HISS gives interstitial N (N(i)) in c-diindium trioxide (M_tot = 1 μ_B at q = +4, M_tot = 0 μ_B at q = +3, metastable state at q = +3) (remark: the same atoms are lower as another defect; such values missed their lab check) a vertical emission energy if radiative (electron capture at charge +4) of 0.62 eV. RPBE + harmonic transition-state theory on rescaled r²SCAN geometries and vibrations gives interstitial C (C(i)) diffusion in tungsten mononitride (space group Pm-3m) (C kicks out N and occupies its site during migration, P_CH4 = P_H2 = 1 bar, extrapolated from infinite dilution, ignoring compound phases) (remark: not checked against measurements; a lower path may have been missed; reaching this path from the most stable site may cost more) a log10 of the permeability in atoms/(m s) (100 °C) of -60.7 and a log10 of the permeability in atoms/(m s) (400 °C) of -21.1. RPBE on r²SCAN+rVV10 geometries gives a shorted capacitor of polar (Pca21) Hf0.5Zr0.5O2 (001) between O-ended IrO2(100) electrodes (8 cation planes thick, ordered alloy, rutile IrO2 strained to fit the film, abrupt single-domain model, polarization counted from cubic fluorite, with 1/2 O added and 1/2 H added for each outermost cation at its top interface, polarized away from the top interface) (remark: not checked against measurements) an out-of-plane electric field in the film (negative if it opposes the polarization) of -11.4 MV/cm. LDA on r²SCAN+rVV10 geometries gives a free-standing (010) film of 12 cation layers cut from θ (C2/m) Al2O3 (indexed on a 11.8 × 2.9 × 5.6 Å cell, bare) (remark: not checked against measurements) a surface energy (mean of both faces) of 2.01 J/m2, an energy relative to the bulk α (corundum, R-3c) phase of 462.7 meV per cation and a magnitude of the difference between its faces' vacuum levels of 0.00 eV. optB88-vdW//rev-vdW-DF2 predicts that adsorbed N2 on Ru(0001) with preadsorbed PF3 at 2.9 per nm² (1.02 nm² of surface per periodic cell) (remark: the same calculation in rev-vdW-DF2 missed its lab check on clean surfaces) has an adsorption energy (negative if bound) of -0.78 eV and a change in adsorption energy from the clean surface (positive if weaker) of -0.05 eV. PBEsol on HSE06 geometries predicts that a defect pair of Mg on the B site and the B vacancy (MgB–VB) in boron nitride (space group F-43m) (charge -1, spin 1/2, about C1 symmetry, nucleus: B with 4 N at 1.51 to 1.58 Å, 1.51 Å from the atom with the most spin) (remark: the ground state is unsure) has an isotropic ¹¹B hyperfine coupling a of -11.2 MHz, an axial ¹¹B hyperfine coupling b (A∥ = a + 2b) of 1.90 MHz, a quadrupole coupling eQVzz/h of ¹¹B of -0.62 MHz and a net spin on the atom (in its Voronoi cell) of -0.001 electrons. DFT-PBEsol predicts that the [3-31]-oriented step edge on the (110) face of tungsten silicide (C11b structure, no reconstruction, single-height steps on vicinal (5 4 -3) with 10.2 Å wide terraces) has a lowering of the step energy by relaxation (per period) of 303 meV, a number of missing neighbours per period (within 3.13 Å, beyond the terraces') of 6, a step period of 7.84 Å and a step height of 2.27 Å. PBEsol ΔSCF on r²SCAN+rVV10 geometries predicts that a Mg atom (in C5H5MgO3; bonded to C, and to 3 O of the surface) of the adsorbed product of the step O-Mg(C5H5)* + O3 → O-Mg(C5H5O3)* (earlier: MgCp2 binds at O-H and loses Cp as CpH) on MgO with a hydroxylated (111) face carrying bridging OH at an areal density of 13.1 nm⁻² (at a coverage of 1.09/nm²) (remark: its lab check passed, but had no case like this; its calibration, in a metal, may not carry over; the product may have lower forms) has a core-level Mg 2p3/2 binding energy (from the vacuum level of the adsorbate-free surface, calibrated to one measured line) of 52.05 eV.